{"formula": "PdCo2", "sg": "P-3m1", "xc": "EAM (force field)", "remark": "without LO-TO splitting", "top zone-centre optical mode [cm-1]": 268}